DFT results

zirconium titanium silicide ZrTiSi<sub>4</sub> in Amm2, neutral Zr on the Ti site, 30-atom supercell, elemental reference states / DFT-PBEsol (remark: doubtful: it includes the strain energy of another functional's geometry) / formation energy E<sub>f</sub>: -0.28 eV
Ge<sub>2</sub>SSe in Pmn2<sub>1</sub>, neutral Se on the S site, +2.4% biaxial epitaxial strain on (010) (ordered-phase indexing), 32-atom simulation cell, elemental phases as reference / rev-vdW-DF2 / formation energy E<sub>f</sub>: 0.24 eV
Sn<sub>3</sub>SSe<sub>2</sub> in P-3m1, neutral Sn on the S site, 24-atom supercell, elemental reference states / MACE-MPA-0 (machine-learned potential) / formation energy E<sub>f</sub>: 1.43 eV
zinc titanium oxide Zn<sub>2</sub>TiO<sub>4</sub> in P4<sub>3</sub>22, neutral Zn-site vacancy (6-fold site), 28-atom supercell, elemental reference states / DFT (LDA) (remark: doubtful: it includes the strain energy of another functional's geometry) / formation energy E<sub>f</sub>: 5.48 eV
Ba3CaH8 in Pm-3m, neutral H vacancy, 48-atom cell, from the pure elements / DFT-r2SCAN (remark: doubtful: it includes the strain energy of another functional's geometry) / formation energy E<sub>f</sub>: 0.34 eV
cadmium mercury zinc telluride CdHgZn<sub>4</sub>Te<sub>6</sub> in P3m1, neutral Hg on the Te site (site 1 of 6), 36-atom supercell, elemental reference states / PET-OMat-S (machine-learned potential) / formation energy E<sub>f</sub>: 2.60 eV
tantalum nitride TaN in P-6m2, neutral B at an interstitial site, biaxially strained by -2.4% in the (0001) plane, supercell of 36 atoms, nitrogen-rich / DFT-PBE (remark: doubtful: it includes the strain energy of another functional's geometry) / formation energy E<sub>f</sub>: 6.61 eV
nickel boride Ni<sub>2</sub>B in I4/mcm, neutral B self-interstitial, Ni-rich environment, 24 atoms per supercell / DFT-PBE (remark: doubtful: it includes the strain energy of another functional's geometry) / formation energy E<sub>f</sub>: 3.65 eV
beta-InSe, neutral In-site vacancy, Se-rich environment, 32 atoms per supercell / PBE+D3(BJ) / formation energy E<sub>f</sub>: 1.49 eV
Al<sub>7</sub>P<sub>3</sub>As<sub>2</sub>Sb<sub>2</sub> in R3m, neutral Sb-site vacancy (site 1 of 2), 56-atom supercell, elemental reference states / DFT-r2SCAN (remark: doubtful) / formation energy E<sub>f</sub>: 3.09 eV
CsCl-type AuY, neutral Y-site vacancy, Au-rich environment, 32 atoms per supercell / SevenNet-l3i5 (machine-learned potential) / formation energy E<sub>f</sub>: 0.03 eV
zirconium titanium silicide ZrTiSi<sub>2</sub> in Pmn2<sub>1</sub>, neutral Zr self-interstitial, 32-atom supercell, elemental reference states / DFT-PBEsol / formation energy E<sub>f</sub>: 4.36 eV
BiSb<sub>3</sub>SeTe<sub>5</sub>, neutral Sb-site vacancy (site 2 of 3) in a sheet, 20-atom supercell, elemental reference states / DFT (LDA) (remark: doubtful: it includes the strain energy of another functional's geometry) / formation energy E<sub>f</sub>: 1.94 eV
SnSi<sub>5</sub>C<sub>6</sub> in P3m1, neutral H at an interstitial site, 48-atom supercell, elemental reference states / WC (remark: doubtful: it includes the strain energy of another functional's geometry) / formation energy E<sub>f</sub>: 1.91 eV
PdPtTe<sub>2</sub>Se<sub>2</sub> in Pm, neutral Se on the Pd site, 24-atom supercell, elemental reference states / DFT-PBEsol / formation energy E<sub>f</sub>: 1.18 eV
Si2CO6 in C2, neutral Si-on-C antisite, 36-atom cell, from the pure elements / PET-OMat-S (machine-learned potential) / formation energy E<sub>f</sub>: -5.22 eV
calcium sulfide CaS in R-3m, neutral Ca-site vacancy, biaxially strained by +1.2% in the (111) plane, supercell of 32 atoms, calcium-rich / PET-OMat-S+D3(BJ) (machine-learned potential) / formation energy E<sub>f</sub>: 7.51 eV
MoSeS in P-3m1, neutral S self-interstitial, 36-atom supercell, elemental reference states / r2SCAN+D3(BJ) / formation energy E<sub>f</sub>: 1.39 eV
WAlBi intermetallic in I4mm, neutral Bi on the W site, 27-atom supercell, elemental reference states / AM05 (remark: doubtful: it includes the strain energy of another functional's geometry) / formation energy E<sub>f</sub>: 1.82 eV
tantalum vanadium nitride TaVN in P4/nmm, neutral vanadium on the Ta site, 24-atom supercell, elemental reference states / PET-OMAD-S (machine-learned potential) / formation energy E<sub>f</sub>: 0.44 eV
hafnium zirconium oxide Hf<sub>3</sub>ZrO<sub>8</sub> in Pmm2, neutral Hf-site vacancy (site 1 of 2), 24-atom supercell, elemental reference states / SevenNet-l3i5 (machine-learned potential) / formation energy E<sub>f</sub>: 16.37 eV
gallium arsenide GaAs, neutral Ga-site vacancy, As-rich environment, 32 atoms per supercell / DFT (LDA) (remark: doubtful) / formation energy E<sub>f</sub>: 2.76 eV
CoPt2NiSi4 in Pm, neutral Co-on-Pt antisite (next to 2 Co, 2 Pt and 6 Si), 32-atom cell, from the pure elements / DFT-PBEsol / formation energy E<sub>f</sub>: 0.38 eV
Pt, neutral vacancy, 27-atom supercell, elemental reference states / DFT-PBEsol / formation energy E<sub>f</sub>: 0.92 eV [observed: Pt (fcc, Fm-3m): vacancy formation energy 1.35 eV]
palladium nickel germanide PdNiGe in P4/nmm, neutral Ge-site vacancy, 24-atom supercell, elemental reference states / r2SCAN+rVV10 / formation energy E<sub>f</sub>: 2.65 eV
4H-ZnS, neutral S-site vacancy (site 2 of 2), S-rich environment, 32 atoms per supercell / MACE-MPA-0 (machine-learned potential) / formation energy E<sub>f</sub>: 3.80 eV
hafnium molybdenum nitride HfMoN<sub>2</sub> in P-6m2, neutral Mo-site vacancy, 32-atom supercell, elemental reference states / PET-MAD-S 1.6 (machine-learned potential) / formation energy E<sub>f</sub>: -0.95 eV
LiRuIn<sub>2</sub> intermetallic in Fm-3m, neutral Li-site vacancy, 32-atom supercell, elemental reference states / DFT-PBEsol / formation energy E<sub>f</sub>: 0.76 eV
Cd<sub>6</sub>Se<sub>5</sub>Te in P3m1, neutral Se-site vacancy (site 2 of 5), 36-atom supercell, elemental reference states / PBEsol+D3 (remark: doubtful: it includes the strain energy of another functional's geometry) / formation energy E<sub>f</sub>: 3.12 eV
Fe2Ni in I4/mmm, neutral Ni vacancy, under -0.5% of biaxial strain in the (001) plane, 27-atom cell, Fe-rich / PET-OMat-S (machine-learned potential) / formation energy E<sub>f</sub>: 1.87 eV
Nb<sub>3</sub>CN<sub>2</sub> in P-6m2, neutral C-site vacancy, 24-atom supercell, elemental reference states / AM05 (remark: doubtful: it includes the strain energy of another functional's geometry) / formation energy E<sub>f</sub>: 1.97 eV
cadmium zinc oxide CdZnO<sub>2</sub> in P3m1, neutral Cd-site vacancy, 36-atom supercell, elemental reference states / DFT-PBE / formation energy E<sub>f</sub>: 4.51 eV